At the r2SCAN with independent particles and HSE06's gap, at 1550 nm level, Ga2 Ge1 Te1 (space group I-42d, tetragonal) (gap: HSE06, wavelength: 1550, thickness: 500) shows a refractive index at 1550 nm (for photon energies below the direct gap) of 3.64 and a Δn at 1550 nm (for hν < direct E_g) of 0.031.
According to r2SCAN with independent particles and HSE06's gap, at 1550 nm, Al1 Ga1 Na4 O10 Ta2 (space group Pmc2_1, orthorhombic) (gap: HSE06, wavelength: 1550, thickness: 500) has a refractive index at 1550 nm (for photon energies below the direct gap) of 1.87 and a Δn at 1550 nm (for hν < direct E_g) of 0.007.